First-principles data

Calculations on the (100) surface of L10 PtHg with r²SCAN yield a work function of 4.40 eV.

Calculations on the (0001) surface of Y2ScC2 (space group P-3m1) with r²SCAN+D4 yield a work function of 3.69 eV.

With r²SCAN, we obtain for the (100) surface of TaIrAl (space group No. 63) a work function of 4.31 eV.

Calculations on the (100) surface of ZnSc<sub>8</sub>Ti<sub>9</sub>N<sub>18</sub> (space group No. 12) with r²SCAN yield a work function of 2.55 eV.

With r²SCAN, we obtain for the (011) surface of Fe<sub>2</sub>Pd (space group No. 71) a work function of 4.15 eV.

With r²SCAN, we obtain for the (101) surface of NiZnAl<sub>4</sub> (space group No. 124) (no spin) a work function of 4.51 eV.

With GGA-PBEsol, we obtain for the (11-20) surface of Ni4Be5Si2 (space group P-3m1) (no spin) a work function of 5.09 eV.

Calculations on the (0001) surface of LiBC (space group No. 194) with r²SCAN yield a work function of 1.52 eV.